Calculated properties

When amorphous Si57Al24La19 oxynitride with 6% N is calculated with r2SCAN (remark: a learned potential made the glass), the static dielectric constant is 8.10.
When a-Y23.9Hf13.4O62.7 is calculated with r2SCAN (remark: a learned potential made the glass), the static dielectric constant is 17.9.
When a-Al38.8Sc4.3O41.6N15.4 is calculated with r2SCAN (remark: a learned potential made the glass), the static dielectric constant is 10.2.
When a-Si36.1Mg5.9O18N40 is calculated with r2SCAN (remark: a learned potential made the glass), the static dielectric constant is 8.26.
When a-Hf30.7Zr5O50.2N14.1 is calculated with r2SCAN (remark: a learned potential made the glass), the static dielectric constant is 23.0.
We ran r2SCAN on a-Ti17.8Si12.5Ta2.6O67.1 (remark: a learned potential made the glass) and found that its static dielectric constant is 12.8.
We ran r2SCAN on amorphous Si88Y12 oxynitride with 79% N (remark: a learned potential made the glass) and found that its static dielectric constant is 9.07.
We ran r2SCAN on a-Hf15.4Al9.8Ti9.8O65 (remark: a learned potential made the glass) and found that its static dielectric constant is 19.4.
When a-GeAsSe (atomic ratio Ge:As:Se = 35:5:60) is calculated with r2SCAN (remark: a learned potential made the glass), the static dielectric constant is 10.4.
We ran r2SCAN on a-Al26.2La19O29.1N25.8 (remark: a learned potential made the glass) and found that its static dielectric constant is 18.3.
We ran r2SCAN on a-Al35.2La4.8O60 (remark: a learned potential made the glass) and found that its static dielectric constant is 10.2.
We ran r2SCAN on amorphous In80Zn20 oxide (remark: a learned potential made the glass) and found that its static dielectric constant is 14.6.
We ran r2SCAN on amorphous Hf51Ta49 oxide (remark: a learned potential made the glass) and found that its static dielectric constant is 19.1.
We ran r2SCAN on a-B22.2Si19.7O29.1N29.1 (remark: a learned potential made the glass) and found that its static dielectric constant is 5.23.
When amorphous Ge70Ta15Ti15 oxide is calculated with r2SCAN (remark: a learned potential made the glass), the static dielectric constant is 8.35.
When a-Al12.4Si10.8La9.1Na9.1O58.5 is calculated with r2SCAN (remark: a learned potential made the glass), the static dielectric constant is 10.1.
We ran r2SCAN on amorphous Hf62Zr33La5 oxide (remark: a learned potential made the glass) and found that its static dielectric constant is 22.0.
We ran r2SCAN on amorphous Al0.61Si0.39O1.362N0.222 (remark: a learned potential made the glass) and found that its static dielectric constant is 7.71.
When amorphous In54Sn26Zn20 oxide is calculated with r2SCAN (remark: a learned potential made the glass), the static dielectric constant is 15.6.
When a-Pb19.7Ga17.1Te6O57.3 is calculated with r2SCAN (remark: a learned potential made the glass), the static dielectric constant is 16.6.
When amorphous Ge20Se55Te25 is calculated with r2SCAN (remark: a learned potential made the glass), the static dielectric constant is 13.5.
We ran r2SCAN on amorphous Ge41As26Se20S13 (remark: a learned potential made the glass) and found that its static dielectric constant is 18.1.
We ran r2SCAN on amorphous Si91B9 oxynitride with 30% N (remark: a learned potential made the glass) and found that its static dielectric constant is 4.97.
We ran r2SCAN on a-Al30.3Zr8.1O61.6 (remark: a learned potential made the glass) and found that its static dielectric constant is 12.6.
We ran r2SCAN on a-Si16.5B11.7Al8.4O63.3 (remark: a learned potential made the glass) and found that its static dielectric constant is 4.33.
We ran r2SCAN on a-GeSeS (atomic ratio Ge:Se:S = 37:42:21) (remark: a learned potential made the glass) and found that its static dielectric constant is 9.84.
When a-Si18.6B7.8La6.3Sr4.5O62.8 is calculated with r2SCAN (remark: a learned potential made the glass), the static dielectric constant is 8.61.
We ran r2SCAN on a-Ti17.4Ta13.7O68.9 (remark: a learned potential made the glass) and found that its static dielectric constant is 25.1.
We ran r2SCAN on amorphous Ge42As24Se34 (remark: a learned potential made the glass) and found that its static dielectric constant is 19.7.
When amorphous Al88Hf12 oxide is calculated with r2SCAN (remark: a learned potential made the glass), the static dielectric constant is 9.45.
We ran r2SCAN on a-GeSeS (atomic ratio Ge:Se:S = 36:57:7) (remark: a learned potential made the glass) and found that its static dielectric constant is 9.07.
We ran r2SCAN on a-Al20.5Lu15.7Zr3.1O60.6 (remark: a learned potential made the glass) and found that its static dielectric constant is 12.0.